| Crystal | Space group | Functional | Result |
|---|---|---|---|
| LaCrS3 | Pnma, no. 62 | r2SCAN | electron mass (along b) 0.40 m_e; electron mass (along a) 0.66 m_e; electron mass (along c) 0.93 m_e |
| Li2BaSiSe4 | I-42m, no. 121 | r²SCAN+rVV10 | electron mass (in the ab plane) 0.44 m_e; electron mass (along c) 0.35 m_e |